Simulation summary

Crystal; Case; Method; Remark; Result
reaction of Co(tmeda)Cl2* with AlCl2* to form Co(tmeda)Cl* and AlCl3* on Al/Co-terminated CoAl(110); tmeda: tetramethylethylenediamine; optB88-vdW//rev-vdW-DF2; this method puts whole depositions too far uphill; ΔE of reaction with adsorbates at infinite separation -0.63 eV
clean Ru(10-10) surface; reaction H2 → H* + H*, A = 0.92 nm² per cell; RPBE//r2SCAN+rVV10; "not checked against measurements; its electronic state is in doubt; r2SCAN+rVV10's magnetism here may be an artefact"; energy of the adsorbed products relative to the separated reactants -0.83 eV